DFT results

When Zr2PtPd [Pmn2_1, No. 31] is calculated with GGA-PBEsol, the V/N is 18.6 A^3/atom.
We ran r²SCAN on the Cd_Pd defect (next to 2 Al, 7 Pd and 4 Sc) in Sc2Pd5Al [Pbam, No. 55] (1 in 20) and found that its lattice parameter a is 5.615 angstrom, its b is 11.04 angstrom, its cell parameter along the c axis is 4.133 angstrom, its mean dopant-site bond length (CN = 13) is 2.917 angstrom and its relative change in mean atomic volume is 1.614 %.